Q: What does DFT-HSE06 give for a Ga dopant on a Si site (Ga<sub>Si</sub>) (site 3 of 3) in Si<sub>4</sub>GeSn<sub>3</sub> in Pmm2, orthorhombic (on 1 of 16 sublattice sites) (remark: doubtful: it includes the strain energy of another functional's geometry)?
A: The energy of substitution is 0.11 eV.

Q: What does OFR2 give for HfPt<sub>2</sub>O<sub>6</sub> in P-31m, trigonal?
A: The theoretical largest energy gap near the Fermi level is 1.701 eV and the theoretical E<sub>LUMO</sub> − E<sub>HOMO</sub> is 1.701 eV.

Task: estimate the DFT-PBEsol result for MgZn<sub>2</sub>HgSTe<sub>3</sub> in Pm, monoclinic.
Answer: compression modulus 47 GPa

Task: estimate the BLYP result for YSc<sub>2</sub>InN<sub>4</sub> in P2/m, monoclinic (remark: doubtful: it includes the strain energy of another functional's geometry).
Answer: formation enthalpy -1.23 eV atom⁻¹

Q: What does DFT-r2SCAN give for the (110) facet of SnSeTe in Pnma, orthorhombic (slab thickness = 7.8 Å)?
A: The density of states within about 0.2 eV of the Fermi energy is 0.378 states/eV per atom.

Task: estimate the DFT-PBEsol result for the (010) facet of Ba<sub>2</sub>GeNAs in P2<sub>1</sub>/m, monoclinic (slab thickness = 6.3 Å).
Answer: theoretical lowest direct bandgap 0.354 eV

Q: What does DFT-PBEsol give for the (110) facet of Ti<sub>3</sub>MoRu<sub>2</sub> in P4/mmm, tetragonal (slab thickness = 8.7 Å)?
A: The density of states within about 0.2 eV of the Fermi energy is 0.948 states/eV per atom.

Task: estimate the SevenNet-0 (machine-learned potential) result for Na substituting for Nb (site 1 of 3) in BaNb7O9 in P4/mmm (1 in 14).
Answer: energy of substitution 0.99 eV

Task: estimate the DFT-r2SCAN result for LuZnSn<sub>2</sub> in P4/nmm, tetragonal.
Answer: theoretical E<sub>g</sub> 0.00 eV

Q: What does DFT-HSE06 give for a Hg dopant on an Ag site (Hg<sub>Ag</sub>) in Rb<sub>2</sub>AgFeF<sub>6</sub> in Fm-3m, cubic (on 1 of 4 sublattice sites) (remark: not the ground state; doubtful)?
A: The theoretical largest energy gap near the Fermi level is 1.288 eV and the total magnetic moment per cell is 19 Bohr magnetons.

Q: What does optB88-vdW give for CsRu<sub>2</sub>P<sub>2</sub> in I4/mmm, tetragonal?
A: The theoretical E<sub>g</sub> is 0.00 eV.

Task: estimate the DFT-r2SCAN result for the (11-20) facet of Cd<sub>5</sub>S<sub>4</sub>Se in R-3m, rhombohedral (slab thickness = 5.8 Å).
Answer: E<sub>surf</sub> 0.85 J m-2

Q: What does DFT-r2SCAN give for the neutral O self-interstitial (O<sub>i</sub>) in KAlC<sub>2</sub>O<sub>6</sub> in R-3, rhombohedral (supercell size: 40 atoms)?
A: The largest atomic shift in the host crystal is 0.814 Å.

Q: What does PET-OMat-S (machine-learned potential) give for AgCu<sub>7</sub> in P4/mmm, tetragonal?
A: The minimum optical phonon frequency ω<sub>min</sub> at the Γ point (imaginary modes negative) is 61.93 cm⁻¹.

Task: estimate the DFT-r2SCAN result for a neutral Fe antisite on the Ga site (Fe<sub>Ga</sub>) (next to 1 Fe, 1 Ga and 2 Ir) in Y<sub>2</sub>FeIrGa<sub>4</sub> in Amm2, orthorhombic (supercell size: 32 atoms) (remark: not the ground state).
Answer: density of states within about 0.4 eV of the Fermi energy 0.522 states/eV per atom, spin polarisation near the Fermi level -14.44 %, total magnetic moment per cell 13.59 Bohr magnetons and max. atomic spin moment m<sub>s</sub> 3.106 Bohr magnetons

Task: estimate the rVV10 result for Fe2Ga2S5 in P-3m1 (remark: not the ground state).
Answer: atomic volume 19.3 Å^3/atom

Task: estimate the DFT-r2SCAN result for AgSbF<sub>4</sub> in P4/mmm, tetragonal.
Answer: compression modulus 87 GPa

Q: What does DFT-PBEsol give for Hg<sub>6</sub>TeS<sub>5</sub> in P1, triclinic?
A: The mean nearest-neighbour (NN) distance of sulfur for a coordination number of 4 is 2.744 Å.

Q: What does DFT-HSE06 give for Y2Au2Bi in P4/mbm?
A: The density of states within about 0.2 eV of the Fermi energy is 0.443 states/eV per atom.

Q: What does DFT-r2SCAN give for CsNiF<sub>3</sub> in R3m, rhombohedral?
A: The a-axis lattice constant is 6.136 Å and the cell parameter along the c axis is 22.22 Å.

Task: estimate the DFT-r2SCAN result for a neutral missing H atom (v<sub>H</sub>) (site 1 of 5) in KMgH<sub>9</sub>C<sub>2</sub>O<sub>10</sub> in P-1, triclinic (supercell size: 46 atoms).
Answer: average nearest-neighbor outward relaxation at the defect site -0.016 Å and largest atomic shift in the host crystal 0.097 Å

Q: What does AM05 give for hP16-WB<sub>3</sub>?
A: The density of states within about 0.4 eV of the Fermi energy is 0.090 states/eV per atom.

Q: What does DFT-r2SCAN give for the (001) surface of BaPdSi in P213 (10.0 Å film)?
A: The E<sub>surf</sub> is 0.98 J m-2.

Q: What does r²SCAN+rVV10 give for Sn<sub>3</sub>Se<sub>4</sub> in R-3m, rhombohedral?
A: The atomic volume is 26.4 Å^3/atom.

Q: What does PET-OMat-S (machine-learned potential) give for the (100) facet of Y<sub>3</sub>GeTe<sub>2</sub> in Immm, orthorhombic (slab thickness = 8.4 Å)?
A: The E<sub>surf</sub> is 0.91 J m-2.

Q: What does SevenNet-0 (machine-learned potential) give for the (100) facet of TiCoGeSi in Pmn2<sub>1</sub>, orthorhombic (slab thickness = 3.8 Å)?
A: The E<sub>surf</sub> is 1.02 J m-2.

Q: What does DFT-HSE06 give for a Pd dopant on a Si site (Pd<sub>Si</sub>) (site 3 of 3) in 6H-SiC in P6<sub>3</sub>mc, hexagonal (on 1 of 24 sublattice sites) (remark: doubtful: it includes the strain energy of another functional's geometry)?
A: The energy of substitution is 5.55 eV.

Q: What does optB86b-vdW give for a Cd dopant on an Al site (Cd<sub>Al</sub>) (11-fold site) in Ni<sub>6</sub>ZnAl<sub>8</sub> in R-3, rhombohedral (on 1 of 16 sublattice sites) (remark: doubtful: it includes the strain energy of another functional's geometry)?
A: The energy of substitution is 1.43 eV.

Task: estimate the DFT-PBEsol result for HgAs<sub>2</sub> in P-3m1, trigonal.
Answer: theoretical E<sub>g</sub> 0.00 eV

Task: estimate the DFT-HSE06 result for the (100) surface of FrCdP in P4/nmm (15.7 Å film).
Answer: E<sub>vac</sub> − E<sub>VBM</sub> 3.19 eV

Task: estimate the DFT-r2SCAN result for a Cs dopant on a Rb site (Cs<sub>Rb</sub>) in Rb<sub>2</sub>PdSe<sub>2</sub> in Immm, orthorhombic (on 1 of 16 sublattice sites).
Answer: a-axis lattice constant 3.810 Å, lattice constant b 7.682 Å, cell parameter along the c axis 10.19 Å, average distance from the impurity site to the 17 nearest atoms 3.926 Å and relative change in volume per atom 0.714 %

Q: What does HSE12s give for a neutral missing Sn atom (v<sub>Sn</sub>) in Sr<sub>2</sub>InSn in Fm-3m, cubic (supercell size: 32 atoms)?
A: The density of states within about 0.4 eV of the Fermi energy is 0.546 states/eV per atom.